First-principles data

Formula & System & Method & Remark & min. d(Mo–Ta), adsorbate Mo to surface Ta [Å] \\
\hline
Mo(C$_6$H$_6$)$_2$ adsorbate on the unpassivated Ta-terminated θ-TaN(0001) surface & coverage 1.12 per nm², intact & rev-vdW-DF2 & partly dissociated, with a bond stretched by over 18%; the surface is metastable, as it has a lower form & 2.88 \\